Simulation summary

trigonal Cs3NaBe2F8 (space group P-3m1, #164) was studied in DFT (r2SCAN), where its energy above the convex hull equals 5 meV atom⁻¹, its energy of cohesion equals 4.56 eV per atom and its D_calc equals 4.11 g/cm³.